Simulation summary

InScCs₂I₆ in Fm3̄m, No. 225 / DFT-HSE06 / calculated band gap: 2.88 eV
ZnHgS₂ in P3m1, No. 156, +2% (112̄0) biaxial strain, out-of-plane dimension fixed / DFT-PBE / calculated band gap: 0.35 eV
Ge₃Si₅ in R3m, No. 160 / DFT-HSE06 / calculated band gap: 1.16 eV
Pb₂LiCsCl₆ in P4/mmm, No. 123, at p = 3 GPa / DFT-PBE / calculated band gap: 2.06 eV